C9H14N4O4 [P21] by HSE06 => calculated energy band gap 4.62 eV
KScSe2 [R-3m] by r2SCAN+rVV10 => calculated energy band gap 1.70 eV
MgNb4S8 [P6_3/mmc] by HSE06 => calculated energy band gap 0.00 eV
K2NaAs [P63/mmc] by HSE06 => calculated energy band gap 0.80 eV
Fe3Rh4Ge [P4/mmm] by r2SCAN => calculated energy band gap 0.00 eV
Y2CoF8 [C2/m] by HSE06 => calculated energy band gap 5.01 eV
gamma-Na2BeF4 by HSE06 => calculated energy band gap 9.14 eV
Fe(CO3)2 [P-3] by HSE06 => calculated energy band gap 0.00 eV
CaV5O7 [P21/c] by HSE06 => calculated energy band gap 0.92 eV
Ta3Nb2Mo [P2_1/m] by r2SCAN => calculated energy band gap 0.00 eV
NaNpWO4(SO4) [C2] by HSE06 => calculated energy band gap 3.12 eV
C9H4MnN2O4 [P2_1/c] by HSE06 => calculated energy band gap 3.93 eV
Cs2TlInI4 [P2/m] by HSE06 => calculated energy band gap 3.16 eV
CoNiIr [Imm2] by HSE06 => calculated energy band gap 0.00 eV
SrLuCuSe2S [Cmcm] by HSE06 => calculated energy band gap 1.97 eV
PmAgCr2O8 [I-4m2] by HSE06 (remark: 4f levels left out) => calculated energy band gap 2.63 eV
CrNi9Sb2 [P4/mmm] by HSE06 => calculated energy band gap 0.00 eV
Mg8NiAg2 [C2/m] by r2SCAN => calculated energy band gap 0.00 eV
ZnTeO4 [P2/c] by GW (G₀W₀@r2SCAN) => calculated energy band gap 3.17 eV
Rb2HfF6 [P-3m1] by HSE06 => calculated energy band gap 9.54 eV
C21H15NS [P-1] by HSE06 => calculated energy band gap 2.89 eV
C16H28Cl2F6P2Pd [P-1] by r2SCAN+rVV10 => calculated energy band gap 2.77 eV
C20H14N2O8 [P-1] by HSE06 => calculated energy band gap 2.29 eV
TiF3 [C2/c] by HSE06 => calculated energy band gap 2.69 eV